Calculated properties

wurtzite gallium(III) nitride, As_N–Ca_Ga pair, charge +2, spin 1/2, about C1 symmetry, nucleus: Ga with 3 N at 1.90 to 1.94 Å and 1 As at 2.38 Å, 2.38 Å from the atom with the most spin
functional: HSE06
remark: the isotropic part lacks core polarization
⁶⁹Ga isotropic hyperfine coupling: -8.03 MHz
axial hyperfine coupling constant b of ⁶⁹Ga (with A∥ = a + 2b): 17.5 MHz